Simulation summary

DFT-PBE gives cubic Ta2TcFe intermetallic (#225) a largest local moment of 1.22 Bohr magnetons, a spontaneous magnetization of 0.00 T, an absolute spin polarisation at the Fermi level of 0.0 % and a min(E_non-FM) − EFM of -13 meV per magnetic atom.
DFT-r2SCAN gives tetragonal copper manganese iron sulfide (Cu3MnFeS4) (#121) a largest local moment of 3.90 Bohr magnetons, a spontaneous magnetization of 0.00 T and a min(E_non-FM) − EFM of -281 meV per magnetic atom.
DFT-r2SCAN gives tetragonal VRuBe2 intermetallic (#139) (spin polarisation off) a formation energy per atom of -0.15 eV/atom.
DFT-PBE gives tetragonal Ba3ScSe4Cl (#140) a mass density of 4.72 g/cm³ and a cohesive energy of 4.45 eV/atom.
DFT-r2SCAN predicts that tetragonal zirconium nickel antimonide (Zr2NiSb3) (#115) (spin polarisation off) has a mass density of 7.73 g/cm³, a cohesive energy of 4.47 eV/atom and a total DOS at the Fermi energy of 0.58 per eV per atom.
r2SCAN+rVV10 predicts that rhombohedral IrSBr (#148) (spin polarisation off) has a mass density of 8.43 g/cm³ and a cohesive energy of 4.48 eV/atom.
DFT-PBE predicts that orthorhombic sodium copper oxide (NaCu3O2) (#72) has a computed energy gap of 0.88 eV.
DD-RSH-CAM with spin-orbit coupling gives triclinic W3O4Cl8 (#1) a computed energy gap of 2.06 eV.